{"formula": "hydrogenated amorphous silicon, with 10% H (modelled as H12Si108)", "case": "reaction Si-Si + H2S → Si-SH + H-Si of one molecule with one Si-Si bond, at one 2.35 Å bond picked for a low transition state, with the attacked Si bonded to 4 Si, and the leaving Si to 4 Si at angles of 99°, 104° and 119° to the bond", "xc": "transition-state theory on r2SCAN+rVV10", "remark": "not checked against measurements; a learned potential made the glass; some cells of the glass have a lower form; the highest of 2 saddles; no tunnelling or back reaction", "log10 of the rate per bond in s⁻¹ (in equilibrium with the gas at 1 bar, 400 °C)": 2.1, "log10 of the rate per bond in s⁻¹ (in equilibrium with the gas at 1 bar, 900 °C)": 3.7}
{"formula": "La2Si2O7 with an amorphous structure", "case": "reaction Si-O + H2 → Si-H + H-O of one molecule with one Si-O bond, at one 1.64 Å bond picked for a low product, with the attacked Si bonded to 4 O, and the leaving O to 1 Si and 2 La at angles of 96° and 108° to the bond", "xc": "transition-state theory on r2SCAN+rVV10", "remark": "not checked against measurements; a learned potential made the glass; other bonds change too; the search is unsure in glasses with a metal; the highest of 3 saddles; a higher saddle may lie on the way; no tunnelling or back reaction", "log10 of the rate per bond in s⁻¹ (in equilibrium with the gas at 1 bar, 400 °C)": -4.6, "log10 of the rate per bond in s⁻¹ (in equilibrium with the gas at 1 bar, 900 °C)": 0.1}